HSE06 on r²SCAN+rVV10 geometries gives monolayer WS2 on a polar monolayer of α-In2Se3-type Ga2S3 (2×2 on √3×√3 cells, rotated by 30°, the polar layer strained to fit, as the polar layer's dipole switches from away from WS2 to toward it) (remark: not checked against measurements) a change in valence band offset (WS2 VBM minus polar-layer VBM) of -1.548 eV, a change in ΔEC (EC of WS2 minus EC of the polar layer) of -1.571 eV and a Δ[⟨φ⟩(WS2 atoms) − ⟨φ⟩(polar-layer atoms)] of 1.554 V.

HSE06 on r²SCAN+rVV10 geometries gives the WSe2/Ga2Se3 heterobilayer with polar α-In2Se3-type Ga2Se3 (2×2 on √3×√3 cells, rotated by 30°, the polar layer strained to fit, as the polar layer's dipole switches from away from WSe2 to toward it) (remark: not checked against measurements) a change in valence band offset (WSe2 VBM minus polar-layer VBM) of -1.226 eV, a change in ΔEC (EC of WSe2 minus EC of the polar layer) of -1.237 eV and a Δ[⟨φ⟩(WSe2 atoms) − ⟨φ⟩(polar-layer atoms)] of 1.214 V.

rev-vdW-DF2 with spin-orbit coupling gives the ZrSe2/In2S3 heterobilayer with polar α-In2Se3-type In2S3 (1×1 on 1×1 supercell, polar layer strained to match, on reversing its polarization from pointing away from ZrSe2 to pointing toward it) (remark: not checked against measurements; rough, as the gap is nearly or fully closed) a change in valence band offset (ZrSe2 VBM minus polar-layer VBM) of -1.348 eV and a Δ[⟨φ⟩(ZrSe2 atoms) − ⟨φ⟩(polar-layer atoms)] of 1.287 V.

rev-vdW-DF2 with spin-orbit coupling gives monolayer H-MoTe2 on a polar monolayer of α-In2Se3-type Ga2S3 (1×1 on 1×1 cells, the polar layer strained to fit, as the polar layer's dipole switches from away from H-MoTe2 to toward it) (remark: not checked against measurements) a change in the valence band offset (H-MoTe2's edge minus the polar layer's) of -1.218 eV, a change in the conduction band offset (H-MoTe2's edge minus the polar layer's) of -1.110 eV and a change in the mean electrostatic potential at H-MoTe2's atoms relative to the polar layer's of 1.197 V.

HSE06 on r²SCAN+rVV10 geometries predicts that a heterostructure of monolayer SnS2 on polar monolayer CuInP2Se6 (√3×√3 on 1×1 cells, rotated by 30°, the polar layer strained to fit, as the polar layer's dipole switches from away from SnS2 to toward it) (remark: not checked against measurements) has a change in valence band offset (SnS2 VBM minus polar-layer VBM) of -0.305 eV, a change in ΔEC (EC of SnS2 minus EC of the polar layer) of -0.796 eV and a Δ[⟨φ⟩(SnS2 atoms) − ⟨φ⟩(polar-layer atoms)] of 0.323 V.

HSE06 on r²SCAN+rVV10 geometries gives the WS2/Al2Se3 heterobilayer with polar α-In2Se3-type Al2Se3 (2×2 on √3×√3 cells, rotated by 30°, the polar layer strained to fit, as the polar layer's dipole switches from away from WS2 to toward it) (remark: not checked against measurements) a change in valence band offset (WS2 VBM minus polar-layer VBM) of -1.926 eV, a change in ΔEC (EC of WS2 minus EC of the polar layer) of -2.016 eV and a Δ[⟨φ⟩(WS2 atoms) − ⟨φ⟩(polar-layer atoms)] of 1.995 V.

HSE06 on r²SCAN+rVV10 geometries gives a heterostructure of monolayer HfS2 on polar monolayer CuInP2S6 (√3×√3 on 1×1 cells, rotated by 30°, the polar layer strained to fit, as the polar layer's dipole switches from away from HfS2 to toward it) (remark: not checked against measurements) a change in valence band offset (HfS2 VBM minus polar-layer VBM) of -0.601 eV, a change in ΔEC (EC of HfS2 minus EC of the polar layer) of -0.639 eV and a Δ[⟨φ⟩(HfS2 atoms) − ⟨φ⟩(polar-layer atoms)] of 0.628 V.

HSE06 on r²SCAN+rVV10 geometries predicts that the BN/Ga2Se3 heterobilayer with polar α-In2Se3-type Ga2Se3 (√7×√7 on √3×√3 cells, rotated by 11°, the polar layer strained to fit, as the polar layer's dipole switches from away from BN to toward it) (remark: not checked against measurements) has a change in valence band offset (BN VBM minus polar-layer VBM) of -1.301 eV and a Δ[⟨φ⟩(BN atoms) − ⟨φ⟩(polar-layer atoms)] of 1.262 V.

HSE06 on r²SCAN+rVV10 geometries predicts that monolayer MoS2 on a polar monolayer of CuInP2Se6 (2×2 on 1×1 cells, the polar layer strained to fit, as the polar layer's dipole switches from away from MoS2 to toward it) (remark: not checked against measurements) has a change in valence band offset (MoS2 VBM minus polar-layer VBM) of -0.364 eV, a change in ΔEC (EC of MoS2 minus EC of the polar layer) of -0.397 eV and a Δ[⟨φ⟩(MoS2 atoms) − ⟨φ⟩(polar-layer atoms)] of 0.365 V.